Simulation summary

crystal  system  method  remark  result
Ti(CH3CH(CH3)O)2 adsorbed on Si-terminated C49-TiSi2(021) (axes a < c < b)  -  r2SCAN+rVV10//rev-vdW-DF2  the same calculation in rev-vdW-DF2 missed its lab check; the surface itself rearranges  E_form using solid Ti and CH4, H2O and H2 gases as references 0.44 eV
Al(CH3)2 adsorbed on Al/Ni-terminated NiAl(110) precovered with 6.4 CH per nm²  0.94 nm² cell  rev-vdW-DF2  this method missed its lab check on clean surfaces; the layer has a lower arrangement that the search missed  formation energy relative to Al(s), CH4(g) and H2(g) -0.02 eV; shift in adsorption energy vs. the clean surface (positive if weaker) -0.23 eV
CH3CHNHCH3 on Ni-terminated delta-Ni2Si(100) (axes b < a < c)  -  rev-vdW-DF2  this method missed its lab check  E_f [CH4(g)/NH3(g)/H2(g) reference] 1.62 eV
CHOH adsorbed on the Ni(111) surface  -  optB88-vdW//rev-vdW-DF2  the same calculation in rev-vdW-DF2 missed its lab check  E_f [CH4(g)/H2O(g)/H2(g) reference] 1.46 eV
Ni(CH2CHCH2) adspecies on the Si termination of NiSi2(111)  -  RPBE//rev-vdW-DF2  the same calculation in rev-vdW-DF2 missed its lab check  formation energy relative to Ni(s), CH4(g) and H2(g) 2.46 eV
F on O's site in amorphous In2O3  mean over sites, Fermi level at the conduction band minimum, against ½F2 and ½O2  HSE  a learned potential made the glass; not checked against measurements; some sites trap no further electrons  energy required to form the defect in charge state +1 -1.55 eV
N on O's site in amorphous In-Ga oxide (In:Ga = 1:1)  at an O site originally bonded to Ga at 2.02 Å, In at 2.09 Å, In at 2.17 Å, In at 2.33 Å, Fermi level at the conduction band minimum, against ½N2 and ½O2  r²SCAN  a learned potential made the glass; not checked against measurements, and a related check on crystals missed; a single hole may be bound too weakly; one site in one model  energy required to form the defect in charge state 0 4.77 eV
Cl_O defect in a-In-Ga-O (In/Ga = 1/2)  at an O site originally bonded to Ga at 1.88 Å, Ga at 1.94 Å, Ga at 2.03 Å, Ga at 2.07 Å, Fermi level at the conduction band minimum, against ½Cl2 and ½O2  r²SCAN  a learned potential made the glass; not checked against measurements; one site in one model; includes a lasting rearrangement of the glass  energy required to form the defect in charge state +1 2.97 eV; energy required to form the defect in charge state -1 4.43 eV
F_O defect in a-In-Ga-O (In/Ga = 1/5)  at an O site originally bonded to Ga at 1.84 Å, Ga at 1.84 Å, Ga at 1.92 Å, Fermi level at the conduction band minimum, against ½F2 and ½O2  DD-PBE0  a learned potential made the glass; not checked against measurements; one site in one model  energy required to form the defect in charge state +1 1.24 eV; energy required to form the defect in charge state -1 0.70 eV
Ti(CH3CH(CH3)O)(CH3C(CH3)O) adsorbed on Al-terminated Al3Ti(110)  -  rev-vdW-DF2  this method missed its lab check; the program warned about an electronic state  E_form using solid Ti and CH4, H2O and H2 gases as references 1.33 eV
Co(tmeda)(CH3)Cl adsorbed on Co(0001)  tmeda: tetramethylethylenediamine  RPBE//rev-vdW-DF2  the same calculation in rev-vdW-DF2 missed its lab check; some starts fell apart, so it may be short-lived  E_f [Co(s)/CH4(g)/NH3(g)/HCl(g)/H2(g) references] 9.12 eV
an interstitial N2 molecule in amorphous In-Ga-Zn oxide (In:Ga:Zn = 2:1:2)  at a site beside a void where it rests at charge 0 as an N2 molecule, with N bonded to Zn at 2.34 Å, and N bonded to no metal, Fermi level at the conduction band minimum, against N2 gas  r²SCAN  a learned potential made the glass; not checked against measurements; without dispersion; one site in one model  energy required to form the defect in charge state 0 1.29 eV
CH3CCHC(CH3)O adspecies on the Si termination of CoSi2(111)  -  RPBE//rev-vdW-DF2  the same calculation in rev-vdW-DF2 missed its lab check  E_f [CH4(g)/H2O(g)/H2(g) reference] 6.21 eV
atomic N adsorbed on Ru(0001) precovered with 11.8 F per nm²  1.02 nm² cell  optB88-vdW//rev-vdW-DF2  the same calculation in rev-vdW-DF2 missed its lab check on clean surfaces  formation energy w.r.t. NH3(g) + H2(g) 0.67 eV; shift in adsorption energy vs. the clean surface (positive if weaker) 1.05 eV
cyclo[CH2CH2CHCHCH] on Si-terminated tetragonal MoSi2(112)  -  RPBE//rev-vdW-DF2  the same calculation in rev-vdW-DF2 missed its lab check; the surface itself rearranges  formation energy w.r.t. CH4(g) + H2(g) 5.43 eV
N on O's site in amorphous InGaZnO4 of low density (4.75 g/cm³)  at an O site originally bonded to Ga at 1.86 Å, Zn at 1.96 Å, Zn at 2.00 Å, Zn at 2.07 Å, Fermi level at the conduction band minimum, against ½N2 and ½O2  HSE  a learned potential made the glass; not checked against measurements, and a related check on crystals missed; one site in one model  energy required to form the defect in charge state +1 6.48 eV; energy required to form the defect in charge state -1 3.95 eV